Calculated properties

At the r2SCAN meta-GGA level, Cu₂BaAs₂ [#139] shows a color coordinate L* of 63, an a* of 1, a CIE 1976 b* coordinate of 4 and a colour coordinate C* (CIELAB) of 4.